crystal  space group  method  calculated band-gap energy [eV]
Sr3InSn3  C2/m  HSE06 hybrid DFT  0.00
C9H11NOS  P-1  r2SCAN+rVV10  3.51
α-lanthanum disulphide  -  GW (G0W0 from r2SCAN)  1.58
CmSF  P4/nmm  HSE06 hybrid DFT  2.30